compound & space group & case & method & remark & result \\
\hline
Nb$_2$Se & P4/nmm & two-dimensional structure, 2 layers thick & r2SCAN meta-GGA & - & electron work function 4.0 eV \\
MgY2GeO6 & R-3 & neutral Mg vacancy, 40-atom cell & DFT-LDA & - & total spin moment per cell 2 μ_B; maximum local spin moment 0.150 μ_B \\
PbSn$_2$Cd$_3$As$_3$Sb$_3$ & Cm & - & r2SCAN meta-GGA & - & V/N 32 Å3/atom \\
(010) Al$_3$ZnSr$_2$ surface & Cm & d$_{slab}$ = 7.0 Å & DFT (PBEsol) & - & DOS within ~0.2 eV of E$_F$ 0.721 states/eV per atom \\
Si$_5$C$_7$ & Pm & - & r2SCAN meta-GGA & - & a-axis lattice constant 5.305 angstrom; length of lattice vector b 3.013 angstrom; c 7.487 angstrom \\
Na₂CaSnBr₆ & No. 146 & Mg substitutional on Na (site 2 of 2), 1 in 6 & r2SCAN meta-GGA & - & energy of substitution 1.4 eV \\
NpH3 & P-3m1 & Sr substituting for Np, 1 in 12 & DFT-LDA & doubtful: it includes the strain energy of another functional's geometry & energy of substitution -1.1 eV \\
(11$\bar{2}$0) PdFeLa$_2$O$_6$ surface & R$\bar{3}$ & d$_{slab}$ = 11.3 Å & HSE06 hybrid DFT & not the ground state; doubtful & electron affinity (EA) 4.9 eV \\